DFT results

| Compound | Symmetry | Case | Theory | Transverse sound velocity vt of the polycrystalline aggregate [km s⁻¹] | Debye temperature (elastic) [K] |
|---|---|---|---|---|---|
| MnFeF₆ | R-3 | in the unit cell of MnNiF₆ | GGA-PBEsol | 3.066 | 441.9 |
| IrCo₅Ni | Cmcm | - | MACE-MPA-0 (machine-learned potential) | 3.151 | 463.0 |